| Crystal | Space group | System | Functional | Remark | Highest zone-center phonon [cm-1] |
|---|---|---|---|---|---|
| Br4I2K2Te | I4/m, #87 | - | PBEsol | without LO-TO splitting | 182 |
| Be2S4SeZn3 | I-4m2, #119 | shear strain of +1.2% between the [100] and [001] directions | PBEsol | without LO-TO splitting | 590 |
| Na2Pb2S3 | C2/m, #12 | - | PET-OMAD-S (machine-learned potential) | without LO-TO splitting | 247 |
| AlB4Re | P6/mmm, #191 | - | HSE12s | without LO-TO splitting | 924 |
| Hf2Mo2V | R-3m, #166 | +2.4% [11-20] uniaxial strain | HSE06 | without LO-TO splitting | 233 |
| C4NbTaV2 | P2/m, #10 | - | PET-OMat-S (machine-learned potential) | without LO-TO splitting | 677 |
| P3Sr | C2/m, #12 | - | PBEsol | without LO-TO splitting | 450 |
| GaRu2Sc3 | P4/mmm, #123 | - | PET-OMat-S (machine-learned potential) | without LO-TO splitting | 288 |